First-principles data

intralayer Co interstitial in free-standing monolayer 2H-WSe2 by dielectric-dependent range-separated hybrid r2SCAN => lowest-energy charge state for a mid-gap Fermi level 0.00 e, maximum stable defect charge q_max 1 e, most negative thermodynamically stable charge -1 e
an adatom of Ag on free-standing monolayer 2H-MoS2 by HSE06 => lowest-energy charge state for a mid-gap Fermi level 1 e, maximum stable defect charge q_max 1 e, most negative thermodynamically stable charge 0.00 e
Ru_W in free-standing monolayer 2H-WS2 by HSE06 => lowest-energy charge state for a mid-gap Fermi level 0.00 e, maximum stable defect charge q_max 1 e, most negative thermodynamically stable charge -1 e